HSE06 on r²SCAN geometries gives Au substituting for Ga at the As core of a 90° Shockley partial in AsGa [#216] (Burgers vector 1/6⟨112⟩, line along ⟨110⟩, glide plane (111), core structure: glide set, with the double-period reconstruction, one defect per 16.0 Å of line) (remark: not checked against measurements) a most stable charge state (at the core, Fermi level at mid-gap) of -2 e, a most stable charge state (in the bulk, Fermi level at mid-gap) of -1 e, a transition level above the bulk valence band (+1/0, in the bulk) of 0.02 eV, a transition level above the bulk valence band (0/-1, in the bulk) of 0.36 eV and a transition level above the bulk valence band (-1/-2, in the bulk) of 0.70 eV.

HSE06 on r²SCAN geometries predicts that Sn substituting for C at the Lomer dislocation in C [#227] (Burgers vector 1/2⟨110⟩, line along ⟨110⟩, glide plane (001), core structure: 5/7 ring, one defect per 10.1 Å of line) (remark: not checked against measurements; the crystal between the cell's cores is strongly sheared) has a most stable charge state (at the core, Fermi level at mid-gap) of 0.00 e and a most stable charge state (in the bulk, Fermi level at mid-gap) of 0.00 e.